Simulation summary

| Crystal | Symmetry | Case | Method | Remark | Result | expt. |
|---|---|---|---|---|---|---|
| Ti2TaAlC2 | P63/mmc | (20-21) surface | DFT (r2SCAN) | - | surface formation energy 2.27 J/m² | - |
| Gd₃Pt | Pnma | - | DFT (r2SCAN) | the magnetic order is undecided | largest atomic magnetic moment 7.28 Bohr magnetons; net magnetization 2.40 T; absolute spin polarisation at the Fermi level 20 %; energy advantage of parallel spin alignment over the best alternative arrangement 2 meV per magnetic atom | - |
| Rb₂CO₃ | Pnma | - | DFT (r2SCAN) | - | volumetric mass density 3.60 g/cm^3; E_coh 4.82 eV per atom | Rb2CO3 (P21/c): density = 3.47 g/cm³ |
| HgCd3Te4 | I-42m | interstitial C | r2SCAN+rVV10 | - | interstitial carbon binding energy -5.33 eV; partial atomic volume of a single added C atom 14.2 Å3; C-induced change in net cell magnetic moment (one atom added) 2 Bohr magnetons | - |
| TlCu₄Te₃ | P4/mmm | - | DFT (r2SCAN) | - | magnetic moment 0.00 μB/atom | - |
| Bi3TaO7 | C2221 | - | hybrid DFT (HSE06) | - | calculated energy gap 3.37 eV | - |
| Na₅SnBi₄ | P4/mmm | - | r2SCAN+rVV10 | - | mean atomic volume 27.3 Å3/atom | - |
| LiSrBS₃ | Pnma | - | r2SCAN, without spin-orbit coupling, over all directions | - | average electron effective mass 1.12 m_0 | - |
| KTP-type KSnO(AsO₄) | - | - | the study of doping limits (r2SCAN, against HSE06's band edges) | - | upper limit of the Fermi level under n-type doping, measured down from the CBM -0.07 eV | - |
| W2N | P63/mmc | dilute Cr solute | DFT (r2SCAN) | - | Cr solution energy E_sol -0.03 eV; enthalpy of solution of Cr at saturation 0.73 eV; misfit volume of Cr -2.8 Å3 | - |
| Ni5GaAl2 | Cmmm | - | DFT (r2SCAN) | - | mean atomic volume 11.4 Å3/atom | - |
| Bi₂O₂Te | I4/mmm | - | DFT (r2SCAN) | - | mean atomic volume 20.4 Å3/atom | - |